Calculated properties

orthorhombic AlPt₂Ni₂Si₇ (space group Fmm2) by r²SCAN (remark: doubtful) -> ΔH_mix relative to NiPtAl₄ (P4/mmm) and NiPtSi₄ (P4/mmm) -61.75 meV/atom